{"compound": "BaSrCa4P4", "space_group": "C2/m", "method": "B3LYP", "remark": "doubtful: it includes the strain energy of another functional's geometry", "BaCa₂P₂–SrCa₂P₂ mixing energy (P3̄m1 endmembers as reference) [meV per atom]": 5.998}